{"compound": "cubic BN", "system": "migration of the nickel interstitial, path: the lowest for long-range travel, charge +2", "method": "HSE06", "remark": "not checked against measurements", "barrier height for migration [eV]": 1.46}